Computed values

## chalcopyrite GaInSb₂, p-type transport
HSE06 + spin-orbit coupling results
Seebeck coefficient at 600 K (doping 1e+18 per cm³): 447 μV/K
Seebeck coefficient at 600 K (doping 1e+19 per cm³): 293 μV/K
Seebeck coefficient at 600 K (doping 1e+20 per cm³): 126 μV/K

## monoclinic PdNb₂S₆ (C2/m), p-type transport
HSE06 + spin-orbit coupling results
Seebeck coefficient at 600 K (doping 1e+18 per cm³): -3 μV/K
Seebeck coefficient at 600 K (doping 1e+19 per cm³): 6 μV/K
Seebeck coefficient at 600 K (doping 1e+20 per cm³): 71 μV/K
Seebeck coefficient at 600 K (doping 1e+21 per cm³): 25 μV/K

## C4H12F2Ga2N2O8P2 (P-1), holes
HSE06 + spin-orbit coupling results
remark: The holes are so heavy that they may hop rather than move in bands, which the calculation assumes
Seebeck coefficient at 600 K (doping 1e+18 per cm³): 817 μV/K
Seebeck coefficient at 600 K (doping 1e+19 per cm³): 619 μV/K
Seebeck coefficient at 600 K (doping 1e+20 per cm³): 420 μV/K
Seebeck coefficient at 600 K (doping 1e+21 per cm³): 221 μV/K

## monoclinic In₄Bi₂S₉ (P2₁/m), electrons as charge carriers
r2SCAN + spin-orbit coupling results
Seebeck coefficient at 600 K (doping 1e+18 per cm³): -620 μV/K
Seebeck coefficient at 600 K (doping 1e+19 per cm³): -422 μV/K
Seebeck coefficient at 600 K (doping 1e+20 per cm³): -224 μV/K
Seebeck coefficient at 600 K (doping 1e+21 per cm³): -42 μV/K